First-principles data

* bare Cu(111) surface, reaction [C4H9O3P]H* + MoCl5 → [C4H9O3P]MoCl4* + HCl at a full inhibitor layer of butylphosphonic acid (bound by BuPO3H2 → PC4H10O3* + ½ H2; 5.4 per nm²), 1.48 nm² surface unit cell, gas-phase pressure of 10 Pa: transition-state theory on rev-vdW-DF2//r²SCAN+rVV10 (remark: not checked against measurements; from a constrained structure, not a true saddle; with estimated vibrations) log10 of the reaction probability per collision (400 °C) -27.7
* rock-salt MgO, Hᵢ-Al_{Mg} associate, charge 0, atom: Al with 6 O at 1.79 to 2.02 Å, part of the defect: PBEsol ΔSCF on r²SCAN geometries (remark: such values missed their lab check, which had only other elements) core-level Al 2p binding-energy shift (relative to Al on Mg's site at charge +1) -0.73 eV
* Ru (Fm-3m), Te on Ru's site at the intrinsic stacking fault on (111), relative to its site in the bulk: RPBE on rescaled r²SCAN geometries (VASP) (remark: not checked against measurements; the reference site may not be converged) site energy (1.1 Å from the fault's middle, in hexagonal stacking) 0.795 eV, site energy (3.2 Å from the fault's middle, in cubic stacking) 0.272 eV, site energy (5.4 Å from the fault's middle, in cubic stacking) -0.024 eV
* amorphous HfO₂ with 6.7 OH per 100 Å² of surface, reaction O-[C3H9Si]* + Hf(NEtMe)4 → O-Hf(NEtMe)3* + [C3H9Si]NEtMe (Hf(NEtMe)4 = tetrakis(ethylmethylamido)hafnium) at a full inhibitor layer of (dimethylamino)trimethylsilane (bound by SiMe3(NMe2) + H* → SiC3H9* + C2H7N; 2.5 per nm²), 1.19 nm² surface unit cell, gas-phase pressure of 10 Pa: transition-state theory on rev-vdW-DF2//r²SCAN+rVV10 (remark: not checked against measurements; one patch of a glass that a learned potential made; with estimated vibrations) log10 of the rate constant of the reaction from the adsorbed state in s⁻¹ (250 °C) -18.8
* the reaction CHNH2* → CHNH* + H* on Si-terminated TaSi2(10-12): RPBE//rev-vdW-DF2 (remark: not checked against measurements; the surface itself rearranges) reaction energy (each species adsorbed separately) -0.20 eV
* Ru–Ir pair (neutral atoms, isolated), lowest-energy spin-unrestricted solution found: scalar-relativistic r²SCAN (remark: spin-contaminated, so the true ground state's may differ) net number of unpaired spins (1.8 Å apart) 1
* gas-phase ligand exchange SiH3N(CH3)2 + SiH3N(CH3)2 → SiH2(N(CH3)2)2 + SiH4: PBE0-D3(BJ)//ωB97X-D3(BJ) (remark: not checked against measurements) activation enthalpy at 298 K (from separated reactants, singlet path) 58.3 kJ/mol
* amorphous Ta₂O₅ with 4.7 OH per 100 Å² of surface, MoOF4 adsorbed, 1.27 nm² surface unit cell, gas-phase pressure of 10 Pa: transition-state theory on rev-vdW-DF2//r²SCAN+rVV10 (remark: not checked against measurements; includes a surface proton's move; one patch of a glass that a learned potential made; the slab has a lower form) log10 of the equilibrium fractional coverage by the intact molecule, ignoring reactions (250 °C) -0.3